Calculated properties

Ru(0001)-(2×2) with 0.25 ML of O in hcp sites, Si atom (bonded to H and 2 N, and to 2 Ru of the surface) of intact adsorbed SiH2(NEt2)2, areal coverage of 0.57 per square nanometer by r2SCAN+rVV10 (remark: partly dissociated, with a bond stretched by over 18%; at best metastable, as a reacted form is lower; a bond of the surface opens) -> d_Si-H 1.69 Å, distance from Si to its nearest bonded N neighbour 1.71 Å, largest bond length d(Si–N) 1.80 Å, minimum Si–Ru bond distance to the substrate 2.31 Å, d_max(Si–Ru_surf) 2.42 Å, height z (z = 0 at the top heavy atom of the adsorbate-free surface) 0.8 Å
clean wurtzite ZnO(10-10), Si atom (in C4H13N2Si; bonded to H and 2 N, and to O of the surface) of the adsorbed product of the step SiH(NMe2)3 → SiH(NMe2)2* + NMe2*, areal coverage of 0.75 per square nanometer by r2SCAN+rVV10 (remark: the product may have lower forms) -> d_Si-H 1.47 Å, distance from Si to its nearest bonded N neighbour 1.70 Å, largest bond length d(Si–N) 1.81 Å, adsorbate–surface Si–O bond length 1.64 Å, height z (z = 0 at the top heavy atom of the adsorbate-free surface) 1.7 Å